Computed values

Pd8Ge (space group I4/mmm) | r²SCAN | shear modulus: 30 GPa | elastic modulus: 85 GPa